Q: What does r²SCAN give for PdAuAgSn$_{2}$ (P3m1, no. 156)?
A: The density of states within about 0.2 eV of the Fermi level is 0.302 states/eV per atom.

Task: estimate the rev-vdW-DF2 result for I-Cu$_{2}$WS$_{4}$ (I$\bar{4}$2m, no. 121).
Answer: volume 21.2 Å³/atom

Task: estimate the HSE result for Co3GeTe4 (I-42m) (remark: doubtful).
Answer: computed band gap 0.31 eV

Q: What does r²SCAN give for C$_{3}$Si$_{7}$ (Cm, no. 8) (+2.4% equibiaxial strain in (001), other strain components zero)?
A: The density of states within about 0.2 eV of the Fermi level is 0.090 states/eV per atom and the mean in-plane stress, positive in tension is 7.618 GPa.

Task: estimate the DD-PBE0 result for C$_{7}$H$_{7}$IO$_{4}$ (P$\bar{1}$, no. 2).
Answer: computed band gap 4.97 eV

Q: What does BEEF-vdW give for Hf$_{3}$NbRu$_{3}$Co (Amm2, no. 38) (remark: doubtful: it includes the strain energy of another functional's geometry)?
A: The formation energy is -0.56 eV/atom.

Q: What does LDA give for HfRuBr6 (P-31m)?
A: The elastic constant C33 is 70.39 GPa, the elastic constant C44 is 8.78 GPa and the Poisson's ratio (Hill average) is 0.264.

As measured, MnSe (Fm-3m) has a formation enthalpy of -154.81 kJ/mol.
Q: What does GGA-PBEsol give for MnSe (Cmcm, no. 63) (remark: not the ground state; doubtful: it relaxed to a cell whose proportions differ from the given one's by over 8%)?
A: The formation energy is -0.29 eV/atom.

Q: What does r²SCAN give for Ta2Cr3Ru (R-3m)?
A: The volume is 14.0 Å³/atom.

Q: What does r2SCAN+D3(BJ) give for CS$_{2}$ (Cmce, no. 64) (at 0.5 GPa)?
A: The onset of strong absorption (10 per μm) is 3.277 eV, the reflectance at 589 nm is 18.30 %, the refractive index at 589 nm is 2.495, the extinction coefficient at 589 nm is 0.000, the refractive index at 193 nm is 1.242 and the extinction coefficient at 193 nm is 0.073.

Task: estimate the PET-OMAD-S (machine-learned potential) result for Ni$_{2}$CuSn$_{4}$ (R$\bar{3}$m, no. 166) (under biaxial strain of -1% in the (0001) plane).
Answer: volume 18.2 Å³/atom

Measurements on FeS (phase not stated) find a band gap of 0.1 eV.
Q: What does HSEsol give for FeS (P6$_{3}$/mmc, no. 194) (remark: doubtful: a missing or small moment may come from starting with too little spin, or none)?
A: The computed band gap is 0.65 eV.